First-principles data

VW3O8 [Immm], -2.4% uniaxial strain along [001] by GGA-PBEsol -> volume 11 Å³ per atom
Rh₄ZrMg₂Ge [P4/mmm, tetragonal] by GGA-PBEsol -> elastic constant C33 220.4 GPa, elastic constant C44 78.38 GPa, Poisson's ratio (Hill average) 0.325, longitudinal speed of sound in a polycrystal 5.497 km/s, transverse speed of sound in a polycrystal 2.799 km/s, elastic Debye temperature 380.6 K
Cu2Ge2PBi3 [C2], on the lattice of Cu2Sn2PBi3 by WC -> density of states within about 0.2 eV of the Fermi level 0.291 states/eV per atom
SnTaMoS6 [P3m1] by PBEsol+SOC -> density of states within about 0.2 eV of the Fermi level 0.346 states/eV per atom
KCsS [Pnma, orthorhombic] by r²SCAN -> elastic Debye temperature 174.0 K
Ni₂PdFe₂Mn [P4mm, tetragonal] by GGA-PBEsol -> density of states within about 0.2 eV of the Fermi level 0.799 states/eV per atom, spin polarisation near the Fermi level -42.59 %, shear modulus (Hill average) 82.80 GPa, Young's modulus (Hill average) 215.0 GPa, elastic constant C11 301.5 GPa, elastic constant C12 52.54 GPa
C₆H₈N₃O₅Re [P1̄, triclinic] by r²SCAN+D3(BJ) (remark: doubtful: two programs disagree under rVV10) -> shortest distance from Re to its first shell of neighbours 1.721 Å, longest distance from Re to its first shell of neighbours 1.740 Å
InPt₂Cr [P4/mmm, tetragonal], +2.4% biaxial strain in the (001) plane, other dimensions held by r²SCAN -> mean distance to the nearest neighbour 2.849 Å, shortest distance from Cr to its first shell of neighbours 2.849 Å, longest distance from Cr to its first shell of neighbours 2.986 Å
VFeAs2 [Pmc21], spins up-up-down-down by DFT-LDA -> density of states within about 0.4 eV of the Fermi level 0.937 states/eV per atom, largest spin moment on one atom 0.842 μB, energy relative to the parallel start 21.14 meV per Fe atom
MnSr₂Br₆ [R3̄, rhombohedral] by DFT-LDA -> largest spin moment on one atom 4.267 μB
Pb₃STe₂ [P3̄m1, trigonal] by optB88-vdW -> formation energy -0.5 eV per atom
PtNi₃La₄O₁₀ [P1̄, triclinic], -1% biaxial strain in the (001) plane by r²SCAN -> volume 13 Å³ per atom
Zn₆CdSe₇ [R3m, rhombohedral], +1.5% biaxial strain in the (0001) plane by r²SCAN -> hole mass (harmonic mean over directions) 0.431 m_e, energy relative to the unstrained cell 3.940 meV/atom, mean in-plane stress, positive in tension 1.753 GPa
Cd₂Zr₅C₃ [R3̄m, rhombohedral] by r²SCAN -> formation energy -0.8 eV per atom
BaKBiTe3 [P21/m], on the lattice of BaAgBiTe3 by GGA-PBEsol -> hole mass (harmonic mean over directions) 0.145 m_e
C₆H₁₀S₆ [C2, monoclinic], at 6 GPa by EV93 -> calculated smallest direct gap 1.481 eV
In₃Hf₂Sc [Cmmm, orthorhombic] by r²SCAN -> density of states within about 0.2 eV of the Fermi level 0.701 states/eV per atom
CsCl-type RuTi by AM05 -> elastic constant C44 94.51 GPa, Poisson's ratio (Hill average) 0.286, longitudinal speed of sound in a polycrystal 6.703 km/s, transverse speed of sound in a polycrystal 3.666 km/s, elastic Debye temperature 504.3 K
Ag₂PtTi [P2₁/m, monoclinic] by EAM (force field) -> shear modulus (Hill average) 33.75 GPa, Young's modulus (Hill average) 93.06 GPa, Poisson's ratio (Hill average) 0.379, longitudinal speed of sound in a polycrystal 3.882 km/s, transverse speed of sound in a polycrystal 1.716 km/s, elastic Debye temperature 226.0 K
CdMgGe [F4̄3m, cubic], +0.75% uniaxial strain along [111] by r²SCAN -> volume 22 Å³ per atom
KLi3S2 [R-3m] by vdW-DF-C09 -> formation energy -1.4 eV per atom
ordered Cd₀.₇₅Hg₀.₂₅S [Pm3̄m, cubic] by WC -> volume 20 Å³ per atom
IrMnHfGe [F4̄3m, cubic] by r²SCAN -> formation energy -0.4 eV per atom
IrRhCoCu [P3m1], spins tetrahedral by GGA-PBEsol (remark: doubtful) -> energy relative to the parallel start 188.2 meV per Co atom